Within HISS, FrInSe₂ (francium indium selenide) in R3̄m is found to have a bulk modulus of 42 GPa.
Within PBEsol, Ti₃TaN (titanium tantalum nitride) in Pm3̄m is found to have a bulk modulus of 193 GPa.
Within PBEsol, intermetallic NbRuCu₄ in F4̄3m is found to have a bulk modulus of 217 GPa.
Within GFN1-xTB (tight binding), B4 Ga1 N3 P2 in Imm2 is found to have a bulk modulus of 170 GPa.
Within PBEsol, intermetallic Pt₃Hg₂ in P3̄m1 is found to have a bulk modulus of 191 GPa.
NaAgS (sodium silver sulfide) in Cmme was studied in LDA, where its bulk modulus equals 35 GPa.
Within HISS, intermetallic Hf₂Sn in I4/mmm is found to have a bulk modulus of 125 GPa.
Within PET-OMAD-S (machine-learned potential), intermetallic RhIrCu₄ in P4/mmm is found to have a bulk modulus of 201 GPa.
Within PET-OMat-S (machine-learned potential), ordered Cs₁.₅Rb₀.₅Te in P4̄m2 is found to have a bulk modulus of 10 GPa.
Within PBEsol, NiPtCu8 in P2/m is found to have a bulk modulus of 187 GPa.
Cs4 H4 S1 Se2 Te1 in Cm was studied in HSE06 (remark: doubtful: it relaxed to a cell whose proportions differ from the given one's by over 8%), where its bulk modulus equals 9 GPa.
Within MACE-MPA-0 (machine-learned potential), intermetallic MoCd₄ in Im3̄m is found to have a bulk modulus of 50 GPa.